| formula | space group | system | theory | remark | result | lab value |
|---|---|---|---|---|---|---|
| gas-phase dissociative ionization e⁻ + FeCp(SiH3)(CO) → FeCp(CO) + SiH3⁺ + 2 e⁻ | - | - | r²SCAN-D4//ωB97X-D3(BJ) | not checked against measurements | thermodynamic energy threshold E_thr at 0 K 10.45 eV | - |
| the transition state of the gas-phase reaction CH3CH2SH + SiH(NH2)3 → H2 + Si(NH2)3(SCH2CH3) | - | singlet path; second reactant: a molecular model of a hydride on nitride; surface modeled: silicon nitride | ωB97X-D3(BJ) | - | length of the breaking H–S bond 1.72 angstrom; MBO of the breaking H–S bond 0.33; length of the breaking Si–H bond 1.73 angstrom; MBO of the breaking Si–H bond 0.42; hydrogen–hydrogen separation in the developing bond 0.95 angstrom; Mayer bond order of the forming H-H bond 0.44 | - |
| N adatom on the Rh(111) surface with an initial Cl areal density of 7.0 nm⁻² | - | A = 1.01 nm² | rev-vdW-DF2 | - | Bader net charge Q_ads -0.62 e; adsorption-induced work function shift Δφ 0.14 eV; harmonic ν_max of the adsorbate 550 cm-1 | - |
| aqueous oxidation of the Si-Si bond of SiH2-SiH2 in the ring SiH2(SiH2)3 (a cluster model of amorphous silicon) by H2O2 | - | pathway other than the lowest located, oxidation via two or more elementary steps, 3 additional waters treated explicitly, 1 molar etchant | ωB97M-V/C-PCM//B3LYP-D4 | this method missed its lab check | Gibbs free energy barrier at 25 °C (largest rise from the reactants or any preceding minimum) 124.3 kJ/mol | - |
| Si(001)-(2×1):H with one P atom in the nearest like top-layer position not directly bonded to the reaction site, which is itself not part of the H coverage | - | reaction Si2H6(g) → SiH3* + SiH3* (dissociative adsorption) at the two atoms of one dimer (bare Si and bare Si), P with no H attached, in-plane cell area 2.36 nm2 | transition-state theory on rev-vdW-DF2//r²SCAN+rVV10 | r2SCAN+rVV10 missed its lab check on barriers | log10 of the gas-surface reaction rate in s⁻¹ per free site at a reactant gas pressure of 1 Torr and 400 °C 1.3; log10 of the gas-surface reaction rate in s⁻¹ per free site at a reactant gas pressure of 1 Torr and 600 °C 1.6; log10 of the gas-surface reaction rate in s⁻¹ per free site at a reactant gas pressure of 1 Torr and 800 °C 1.8; log10 of the gas-surface reaction rate in s⁻¹ per free site at a reactant gas pressure of 1 Torr and 1000 °C 1.9; log10 k_ads→TS (k in s⁻¹) at 400 °C 9.1; log10 k_ads→TS (k in s⁻¹) at 600 °C 10.0 | - |
| isolated As⁰–Mo⁰ atom pair | - | lowest electronic state found, relative to the separated-atom limit | scalar-relativistic LDA | not checked against measurements | interaction energy at a separation of 0.7 Å 638.8 eV; interaction energy at a separation of 0.8 Å 387.7 eV; interaction energy at a separation of 0.9 Å 244.6 eV; interaction energy at a separation of 1 Å 156.4 eV; interaction energy at a separation of 1.1 Å 100.2 eV; interaction energy at a separation of 1.2 Å 64.33 eV | - |
| amorphous In-Ga-Zn oxide (In:Ga:Zn = 2:1:3) | - | In atom (neighbours O at 2.05, 2.06, 2.11, 2.23 and 2.63 Å; nearest metal In at 3.30 Å; 7.67 Å from the defect) at an O vacancy holding one H (charge 0; as H on metal; the missing O was bonded to 3 In and 1 Zn; nearest metals In at 2.0 Å, In at 2.1 Å, Zn at 2.4 Å, Zn at 3.2 Å and Zn at 3.2 Å) | HSE06 on r²SCAN geometries | not checked against measurements; a learned potential made the glass; it may ionize in a larger cell; this method's Ga and In couplings were 30 to 70% too small in two measured radicals; the isotropic part lacks core polarization; this form is never the stable one in HSE06 | ¹¹⁵In isotropic hyperfine coupling constant 68.0 MHz; ¹¹⁵In HFCC (smallest-magnitude principal component) 67.0 MHz; ¹¹⁵In A-tensor principal value (middle by absolute value) 67.0 MHz; largest-magnitude principal value of the ¹¹⁵In hyperfine tensor 69.0 MHz | - |
| Pt2Si3 | P6_3/mmc | r2SCAN lattice parameters and atomic positions | PBEsol + Boltzmann transport with a constant mean free path | not checked against measurements | orbital magnetoresistance with the field perpendicular to the current (three-axis average, field × mean free path = 100 T nm) 1.5 %; orbital magnetoresistance with the field perpendicular to the current (three-axis average, field × mean free path = 1000 T nm) 32 %; orbital magnetoresistance with field parallel to current (average of three axes, B times mean free path = 100 T nm) 0.57 %; orbital magnetoresistance with field parallel to current (average of three axes, B times mean free path = 1000 T nm) 9.9 % | - |
| clean Ge(100)-p(2×2) with buckled dimers | - | N atom (bonded to 2 H and C, and to Ge of the surface) of intact adsorbed aniline, adsorbed at a surface density of 0.78 × 10¹⁴ per cm² | PBEsol ΔSCF on r²SCAN+rVV10 geometries | - | N 1s binding energy (referenced to the vacuum level of the adsorbate-free surface, calibrated to one measured line) 405.77 eV | - |
| the product complex of the gas-phase ligand exchange Co(CH2CHCH2)(CO)3 + BH3 → CoH(CO)3 + BH2CH2CHCH2 | - | singlet | r²SCAN-D4//ωB97X-D3(BJ) | not checked against measurements | enthalpy change from the free reactants at 298 K -58.4 kJ/mol | - |
| gas-phase dissociation AlMe(OEt)⁺ → Al(OEt) + CH3⁺ | - | - | ωB97M-V//ωB97X-D3(BJ) | not checked against measurements | dissociation energy at 0 K 4.79 eV | - |
| cyclo[CCCHCHCH] surface species on ruthenium (10-11) | - | - | rev-vdW-DF2 | - | shortest interfacial C–Ru bond, adsorbate C to surface Ru 2.06 angstrom; longest carbon-carbon bond length in the adsorbate 1.48 angstrom; r_max(C–H), adsorbate-internal bonds 1.10 angstrom | - |
| ScOF → ScF + O (gas phase) | - | - | B2GP-PLYP-D3(BJ)//ωB97X-D3(BJ) | not checked against measurements | BDE(0 K) 6.77 eV | - |
| an adlayer of SiCl on Si-terminated IrSi(011) (axes b < a < c) | - | 1.57 nm² cell | RPBE//rev-vdW-DF2 | not checked against measurements | average formation energy ΔE_form per adsorbed species at 0.6 adsorbates/nm², with gaseous SiH4, HCl and H2 as references -1.48 eV; average formation energy ΔE_form per adsorbed species at 2.5 adsorbates/nm², with gaseous SiH4, HCl and H2 as references -1.64 eV; average formation energy ΔE_form per adsorbed species at 3.8 adsorbates/nm², with gaseous SiH4, HCl and H2 as references -1.59 eV; average formation energy ΔE_form per adsorbed species at 5.1 adsorbates/nm², with gaseous SiH4, HCl and H2 as references -1.53 eV; average formation energy ΔE_form per adsorbed species at 5.7 adsorbates/nm², with gaseous SiH4, HCl and H2 as references -1.39 eV; average formation energy ΔE_form per adsorbed species at 6.4 adsorbates/nm², with gaseous SiH4, HCl and H2 as references -1.27 eV | - |
| gas-phase reaction MoOBr2 → MoOBr + Br | - | - | RPBE//PBE0-D3(BJ) | not checked against measurements | ΔHr(T = 298 K) 353.7 kJ/mol | - |
| [Hf(NO3)(OH)(H2O)5]²⁺ in aqueous solution | - | dodecahedral, singlet, ligand bound by 2 O; ligand, in any protonation state: nitrate | B3LYP-D4/C-PCM with no outer waters | - | min. Hf–O bond length (ligand O) 2.272 angstrom; longest bond length from Hf to the ligand's O 2.358 Å; Hf–OH bond length 1.974 angstrom; min. Hf–water bond length 2.217 angstrom; maximum Hf–O distance to coordinated water 2.309 angstrom | - |
| diamond(111), with one H on each top C atom | - | reaction C-H* + MoO2Cl2 → C-MoO2Cl* + HCl (ligand exchange on a hydrogen-ended surface), surface supercell of 0.88 nm² | r²SCAN+rVV10 | - | net Bader charge of the reacting C atom at the saddle point -0.16 e; net Bader charge of the reacting H atom at the saddle point 0.22 e; net Bader charge of the reacting Mo atom at the saddle point 2.08 e; net Bader charge of the reacting Cl atom at the saddle point -0.35 e | - |
| HCN/NiSi(111) with mixed Ni/Si termination | - | - | rev-vdW-DF2 | this method missed its lab check on binding energies | adsorption free energy in the harmonic approximation at 200 °C and 10 Pa -0.83 eV; adsorption free energy in the harmonic approximation at 300 °C and 10 Pa -0.56 eV; adsorption free energy in the harmonic approximation at 400 °C and 10 Pa -0.29 eV | - |
| gaseous Mo(PF3)3⁺ | - | doublet, cation of: tris(trifluorophosphine)molybdenum | ωB97M-V//ωB97X-D3(BJ) | - | Eel(quartet) − Eel(doublet) 0.20 eV | - |
| Ag (silver) | - | Ti-vacancy pair (Ti_Ag–v_Ag), at the lowest point of the migration energy curve | DFT-r2SCAN | a doubtful electronic state | local magnetic moment on the solute atom 1.5 Bohr magnetons; defect-induced magnetic moment change ΔM 2.3 Bohr magnetons | - |
| Rh_4 on clean NiAl(110) | - | not reacted with the substrate | r²SCAN+rVV10 | this method missed its lab check; a larger cell may hold a lower, longer shape | energy of the heaped or upright form less the flat-lying form 1.64 eV | - |
| PtSi (platinum silicide) | Pnma | (100) surface, outer planes as cut: Si/Si/Pt/Pt at depths of 0.0/0.8/1.8/1.9 Å, axes: 5.7 × 3.6 × 6.0 Å | optB88-vdW//rev-vdW-DF2 | not checked against measurements | E_vac − EF 5.17 eV | PtSi (Pnma): work function = 5.4 eV (approximate mid-value of reported values) |
| hexagonal boron nitride | - | missing B atom, at the measured lattice, charge -1, spin 1, about D3h symmetry, nucleus: B with 3 N at 1.44 to 1.45 Å, 3.77 Å from the atom with the most spin, mean of 6 alike | DFT-HSE06 | in a test radical the isotropic part was over 25% off the all-electron value | isotropic hyperfine parameter a for ¹¹B 2.41 MHz; dipolar hyperfine coupling T of ¹¹B (A∥ = a_iso + 2T) 0.45 MHz | - |
| amorphous In-Ga oxide (In:Ga = 1:1) | - | O atom (of a hydroxyl; neighbours In at 2.18 Å (which has 6 O), In at 2.22 Å (6 O), In at 2.38 Å (7 O); H at 0.980 Å; 0.98 Å from the defect) at interstitial H (charge +1; as a hydroxyl; nearest metals In at 2.6 Å, In at 2.7 Å, In at 2.7 Å, In at 3.0 Å and Ga at 3.0 Å), 1 eV broadening, energy scale calibrated to ZnO's measured peak | r²SCAN with a full core hole | not checked against measurements; a learned potential made the glass; includes a lasting rearrangement of the glass | cross section at the 1st of 3 maxima in the O K-edge NEXAFS spectrum 1.26 Mb; absolute height of the 2nd of 3 peaks in the oxygen K-edge absorption spectrum 1.13 Mb; O K-edge absorption cross section at the 3rd of 3 peaks 0.29 Mb | - |
| α-alumina | R-3c | Au at the Al position, charge -2, atom: Al with 6 O at 1.87 to 1.96 Å, 3.2 Å from the defect | r²SCAN ΔSCF | such values missed their lab check, which had only other elements | binding-energy shift of the Al 2p photoemission peak from its position in the defect-free material -1.24 eV; initial-state contribution to the Al 2p core-level shift relative to the perfect crystal -1.24 eV; screening contribution to the Al 2p binding-energy shift with respect to the pristine crystal 0.00 eV | - |
| (0001) GaN capped with Al2O3 | - | O atom (bonded to 3 Al at 1.70 to 1.88 Å; 5.0 Å from the defect's centre; 5.1 Å into the amorphous Al2O3 from the interface at the Ga face (0001) of GaN) at an O vacancy (charge 0; 3.6 Å into the amorphous Al2O3 from the interface at the Ga face (0001) of GaN) in a stack | HSE06 ΔSCF | atoms' shifts narrowly missed their lab check; one small model of the interface; the glass has partly ordered | O 1s chemical shift from the average binding energy in the bulk-like region of the amorphous Al2O3 in the absence of the defect -0.78 eV | - |
| gas-phase reaction In(allyl) → In + allyl | - | - | a collision-limit estimate on r²SCAN-D4//PBE0-D3(BJ) | not checked against measurements; spin-orbit coupling is treated only roughly | log10 k∞ (s⁻¹), upper bound, 200 °C -3.4; log10 k∞ (s⁻¹), upper bound, 300 °C -0.1; log10 k∞ (s⁻¹), upper bound, 400 °C 2.3 | - |
| C2H5/CoAl(110) with mixed Al/Co termination | - | - | r²SCAN+rVV10//rev-vdW-DF2 | the same calculation in rev-vdW-DF2 missed its lab check; the slab's lower magnetic state isn't used | formation energy w.r.t. CH4(g) + H2(g) 0.90 eV | - |
| Si (silicon) | - | C-H pair (C_i–H_i), spin-polarized, total moment 0 μB at charge state +1 and 1 μB at charge state 0 | DD-r²SCAN | such barriers missed their lab check, and real ones can be far lower | classical hole-capture energy barrier from the crossing of the configuration-coordinate curves, initial charge 0 0.38 eV | - |
| gaseous CHF2CF2CH2F | - | name: 1,1,2,2,3-pentafluoropropane | ωB97M-V//ωB97X-D3(BJ) | - | fluorine 2p content of the orbital vacated by vertical electron removal 52 %; carbon 2p content of the orbital vacated by vertical electron removal 35 %; hydrogen 1s content of the orbital vacated by vertical electron removal 8 %; residual weight of the vertically ionized orbital after projecting out the occupied free-atom shells 4 %; RMS radius of the orbital vacated by vertical ionization 1.8 angstrom | - |
| surface reaction cyclo[CH2CH2CH2CH2CH2](ads) → cyclo[CH2CH2CH2CH2CH](ads) + H(ads) on Mo(321) | - | - | harmonic transition-state theory on RPBE//rev-vdW-DF2 | the reactant is unbound in this method, so this means little | log10 of the rate constant of the forward reaction in s⁻¹ at 200 °C 8.2; log10 of the rate constant of the forward reaction in s⁻¹ at 300 °C 8.9; log10 of the rate constant of the forward reaction in s⁻¹ at 400 °C 9.5 | - |
| GaAs (gallium arsenide) | - | C at the Ga position, q = +1, no scattering by free electrons or holes | HSE06 (partly with r²SCAN force constants) + T-matrix and Boltzmann transport | the same calculation in r2SCAN missed its lab check on dopants that give free carriers; the defect's scattering is probably a little low | lattice thermal conductivity κL (300 K, 1e17 defects/cm³) 46.2 W m-1 K-1; 300 K lattice thermal conductivity at a defect density of 1E18 cm-3 45.9 W m-1 K-1; κph (T = 300 K, n_def = 1 × 10¹⁹ cm⁻³) 43.4 W m-1 K-1; lattice contribution to the thermal conductivity at 300 K with 1 × 10²⁰ defects per cm³ 31.8 W m-1 K-1; lattice thermal conductivity at 300 K for a defect concentration of 1 × 10²¹ cm⁻³ 15.8 W m-1 K-1 | - |